Q: What does HSE06 hybrid DFT give for a neutral O vacancy (site 2 of 3) in O5Ta2 (#63) (42 atoms/cell)?
A: The theoretical widest gap near the Fermi level is 4.491 eV and the theoretical gap between filled and empty levels is 0.049 eV.
Experiment gives undoped O5Ta2 (phase not stated) a band gap of 3.9 eV.

Q: What does PET-OMAD-S (machine-learned potential) give for Pt2RhZn4 (#139) (remark: doubtful: it relaxed to a cell whose proportions differ from the given one's by over 8%)?
A: The shear modulus (Hill average) is 62.31 GPa, the Young's modulus (Hill average) is 164.8 GPa, the elastic constant C11 is 206.4 GPa, the elastic constant C12 is 126.3 GPa, the elastic constant C13 is 135.4 GPa and the elastic constant C33 is 184.8 GPa.

Task: estimate the LAK result for CaGeLi2 (#225).
Answer: theoretical gap between filled and empty levels 0.134 eV

Task: estimate the r2SCAN meta-GGA result for a neutral Zn vacancy in Cd2S2TeZn (#8) (36 atoms/cell).
Answer: mean outward shift of the defect site's first shell of neighbours -0.036 Å and largest shift of a host atom 0.249 Å

Q: What does PET-MAD-S 1.6 (machine-learned potential) give for ScTiIr (P-62m)?
A: The elastic constant C44 is 42.50 GPa, the Poisson's ratio (Hill average) is 0.394, the longitudinal speed of sound in a polycrystal is 4.182 km/s, the transverse speed of sound in a polycrystal is 1.751 km/s and the elastic Debye temperature is 225.0 K.

Q: What does r2SCAN meta-GGA give for a (1 0 0)-oriented Ge2Mn2Zr surface (#139) (5.6 Å slab)?
A: The spin polarisation near the Fermi level is -16.32 % and the largest spin moment on one atom is 3.986 μB.

Q: What does r2SCAN meta-GGA give for Ga2Hf5Ru4Sc (#139)?
A: The transverse speed of sound in a polycrystal is 2.483 km/s and the elastic Debye temperature is 319.9 K.

Q: What does DFT (PBEsol) give for Pd5SiZn2 (#55)?
A: The elastic Debye temperature is 345.5 K.

Q: What does optB88-vdW give for a Ga substitutional on Sn in CuSn2 (#225) (substitution level 1/16) (remark: doubtful: it includes the strain energy of another functional's geometry)?
A: The substitution energy is -0.15 eV.

Q: What does r2SCAN meta-GGA give for the (010) surface of Pd4Te (Fdd2) (9.9 Å film) (remark: doubtful: it includes the strain energy of another functional's geometry)?
A: The surface energy is 1.14 J/m2.

Task: estimate the DD-PBE0 result for Br3I5Li2Y2 (#8).
Answer: theoretical band gap 4.16 eV

Q: What does N12 give for a Ba substitutional on Rb in C2CuRb (#131) (substitution level 1/8) (remark: doubtful: it includes the strain energy of another functional's geometry)?
A: The substitution energy is -0.37 eV.

Task: estimate the r²SCAN+rVV10 result for a Ca substitutional on Mg in Mg2MnO3 (#12) (substitution level 1/8) (remark: doubtful: it includes the strain energy of another functional's geometry).
Answer: substitution energy 0.24 eV

Q: What does r2SCAN meta-GGA give for an Al substitutional on Ni in Ga3Ni2Ru (#123) (substitution level 1/8)?
A: The density of states within about 0.4 eV of the Fermi level is 0.387 states/eV per atom.

Q: What does HSE06 hybrid DFT give for AgCu4Ni3 (#25) (remark: doubtful)?
A: The formation energy is 0.04 eV/atom.

Task: estimate the HSE06 hybrid DFT result for a P substitutional on C (site 2 of 2) in AlC3Ta4 (#194) (4.17% P substitution).
Answer: density of states within about 0.4 eV of the Fermi level 0.268 states/eV per atom

Q: What does r2SCAN meta-GGA give for the (001) surface of RuIrCu (P4/nmm) (10.8 Å film)?
A: The work function is 5.22 eV.

Task: estimate the MS-B86bl result for the (10-10) surface of Sc6PtSe2 (P-62m) (19.4 Å film).
Answer: work function 3.13 eV

Task: estimate the DFT (PBEsol) result for a C substitutional on N in NTiZr (#59) (substitution level 1/8).
Answer: density of states within about 0.4 eV of the Fermi level 0.688 states/eV per atom

Q: What does MACE-MPA-0 (machine-learned potential) give for Cu5IrNi (#8)?
A: The volume is 12.2 Å³/atom.

Task: estimate the DFT (PBEsol) result for a (1 0 0)-oriented Ag2AuIn surface (#139) (8.2 Å slab) (remark: doubtful).
Answer: density of states within about 0.2 eV of the Fermi level 0.381 states/eV per atom

Q: What does r²SCAN+SOC give for a (1 1 0)-oriented PtZn2Zr surface (#216) (8.9 Å slab)?
A: The work function is 4.11 eV.

Task: estimate the r2SCAN meta-GGA result for SrCu3O4 (P4/mmm).
Answer: density of states within about 0.4 eV of the Fermi level 0.256 states/eV per atom, spin polarisation near the Fermi level 27.79 % and largest spin moment on one atom 0.578 μB

Q: What does r²SCAN+D3(BJ)-ATM give for a freestanding sheet of CdI6Sn2 (#12) (1 ML)?
A: The cleavage energy is 0.15 J/m2.

Q: What does DFT (PBEsol) give for a neutral Nb vacancy (next to 4 Nb and 4 W) in Mo2Nb3W (#65) (24-atom host supercell, chemical potentials taken from the elemental phases)?
A: The formation energy is 3.73 eV.

Task: estimate the SevenNet-0 (machine-learned potential) result for Co5V4 (#139).
Answer: shear modulus (Hill average) 56.05 GPa, Young's modulus (Hill average) 153.5 GPa, elastic constant C11 324.2 GPa, elastic constant C12 81.35 GPa, elastic constant C13 176.8 GPa and elastic constant C33 244.9 GPa

Q: What does vdW-DF2 give for a (1 0 0)-oriented CaGe2Zn3 surface (#12) (14.4 Å slab)?
A: The density of states within about 0.2 eV of the Fermi level is 0.326 states/eV per atom.

Q: What does optB88-vdW give for a (0 0 1)-oriented B19 MoRh surface (4.8 Å slab)?
A: The work function is 5.44 eV.

Task: estimate the TM result for an In substitutional on Sn in Ge6Se3SnTe4 (#8) (substitution level 1/4) (remark: doubtful: it includes the strain energy of another functional's geometry).
Answer: substitution energy 0.21 eV

Q: What does r²SCAN+SOC give for Ag substituting for Ti (8-fold site) in Ti5Si3 (P63/mcm) (1 in 30) (remark: doubtful: it includes the strain energy of another functional's geometry)?
A: The substitution energy is 2.63 eV.

Task: estimate the optB88-vdW result for a freestanding sheet of GaIY (#164) (2L).
Answer: density of states within about 0.2 eV of the Fermi level 0.160 states/eV per atom

Q: What does DFT (PBEsol) give for A15 PdV3 (#223)?
A: The density of states within about 0.4 eV of the Fermi level is 1.330 states/eV per atom.